DFT (r2SCAN) run on Sc5Pt4Sn (space group P4/mmm) finished: cell length a = 3.263 angstrom, c lattice constant = 17.64 angstrom, volumetric mass density = 9.933 g cm⁻³, nearest-neighbor distance averaged over all atoms = 2.871 angstrom, shortest nearest-neighbor distance = 2.834 angstrom
DFT (r2SCAN) run on Mg2NiCu (space group Fm-3m), Ir substituting for Cu, 1 in 8 finished: cell length a = 6.126 angstrom, mean dopant–neighbour distance over the 8 closest atoms = 2.645 angstrom, relative variation of the volume per atom = -0.133 %
DFT (r2SCAN) run on orthorhombic RhIn₂S₄ (space group Imma), P_{S} defect (next to 3 In and 1 Rh), 1 in 16 finished: cell length a = 7.477 angstrom, cell parameter along the b axis = 7.629 angstrom, c lattice constant = 10.45 angstrom, mean dopant–neighbour distance over the 4 closest atoms = 2.472 angstrom, relative variation of the volume per atom = 0.043 %
DFT (r2SCAN) run on Cd3Zn5S5Se3 (space group Pm) finished: cell length a = 6.934 angstrom, cell parameter along the b axis = 3.994 angstrom, c lattice constant = 13.39 angstrom